At the rev-vdW-DF2//r²SCAN+rVV10 level, the reaction Hf(NMe2)4 → Hf(NMe2)3* + NMe2* (Hf(NMe2)4 = tetrakis(dimethylamido)hafnium) at a full inhibitor layer of benzenethiol (bound by PhSH → C6H5* + S* + ½ H2; 1.9 per nm²) on bare Ru(0001) (1.57 nm² cell) (remark: not checked against measurements; the inhibitors move aside, over an unknown barrier) shows a final-state energy with products adsorbed, relative to reactants at infinite separation of 0.38 eV.
At the RPBE//r²SCAN+rVV10 level, the etch step (*Ge)(*GeCl)(*Si)SiCl → the surface without it + SiCl2(g) (SiCl2 leaving, with its neighbour's Cl) on Si0.5Ge0.5(100)-2×1 capped with one Cl per dimer atom (1.22 nm² supercell) (remark: r2SCAN+rVV10 missed its lab check on desorption; for the first to leave a perfect terrace; one random arrangement of the alloy; other bonds change too) shows a reaction energy to the separated products of 2.61 eV.
At the r²SCAN+rVV10//rev-vdW-DF2 level, Rh(111): cyclo[CH(O)CH2CH2CHCHCH]* → cyclo[CH(O)CH2CHCHCHCH]* + H* (remark: not checked against measurements; the slab's lower magnetic state isn't used) shows a ΔE_rxn (species adsorbed separately) of -0.26 eV.
At the rev-vdW-DF2//r²SCAN+rVV10 level, the reaction [C6H17N2Si]* + HfCl4 → Cl* + [C6H17N2Si]HfCl3* at a full inhibitor layer of bis(dimethylamino)dimethylsilane (bound by SiMe2(NMe2)2 → SiC6H17N2* + ½ H2; 2.0 per nm²) on bare (110) face of molybdenum (surface cell area 1.54 nm²) (remark: not checked against measurements) shows a final-state energy with products adsorbed, relative to reactants at infinite separation of -0.79 eV.
According to HSE06-D3(BJ)//r²SCAN+rVV10, the reaction OctPO3H2 → C8H18O3P* + H* (by O-H scission, opening one of the surface's Si-O bonds; OctPO3H2 = octylphosphonic acid) on amorphous SiO2 with 4.1 OH per nm² (2.90 nm² cell) (remark: not checked against measurements; one patch of a glass that a learned potential made; the slab has a lower form) has a final-state energy with products adsorbed, relative to reactants at infinite separation of -2.05 eV.
At the r²SCAN+rVV10 level, the etch step (*Si)SiF3 + F2(g) → *SiF + SiF4(g) (F2 breaking the last Si-Si back bond; once the site has reacted with 2 F2; Ge in place of one of the site's Si neighbours) on (2×1)-reconstructed Si(100) carrying one F on every dimer atom (1.18 nm² supercell) (remark: not checked against measurements) shows an energy of reaction between the separated reactants and the separated products of -7.58 eV.